DFT results

| Formula | Symmetry | Case | Functional | Remark | Result |
|---|---|---|---|---|---|
| PbSnCd2P4 | I-4, no. 82 | - | PET-MAD-S 1.6 (machine-learned potential) | - | transverse wave speed c_T in a polycrystalline solid 2.162 km s⁻¹; Debye temperature from elastic wave velocities 242.5 K |
| Pt5YAs | P4/mmm, no. 123 | neutral V_{Pt} center (10-fold site), calculated in a cell of 28 atoms | r2SCAN meta-GGA | - | largest displacement of a host atom 0.091 angstrom |
| Al9Nb2Ti | Fmmm, no. 69 | - | HSE06 hybrid DFT | - | density of states within about 0.4 eV of the Fermi energy 0.232 states/eV per atom |
| Co8Ir | I4/mmm, no. 139 | - | HSEsol | - | net magnetization 1.82 μ_B/atom |
| RhIr3Nb4 | Pmmm, no. 47 | neutral B_{i} center, calculated in a cell of 32 atoms | DFT-LDA | - | density of states within about 0.4 eV of the Fermi energy 0.749 states/eV per atom |
| CaZnAs | C2/m | (010) surface, 10.5 Å film | PBEsol+U | doubtful: it includes the strain energy of another functional's geometry | surface energy 0.72 J m-2 |
| ZrScSe(100) slab | P4/nmm, no. 129 | slab thickness = 11.3 Å | r2SCAN meta-GGA | - | density of states within about 0.2 eV of the Fermi energy 0.750 states/eV per atom |
| InZr4C2Se | P-6m2, no. 187 | Sn_{Zr} center (site 2 of 2), 1 in every 16 substituted | r²SCAN+SOC | - | density of states within about 0.4 eV of the Fermi energy 0.296 states/eV per atom |